Simulation summary

| Compound | Method | Interface distance d_int [Å] |
|---|---|---|
| Nb(110) on HfSi2(101) (C49 structure) | r2SCAN+rVV10 | 1.69 |
| Al₃Sc (111)–AlF₃ (101̄0) (rhombohedral trifluoride type) interface | r2SCAN+rVV10 | 1.78 |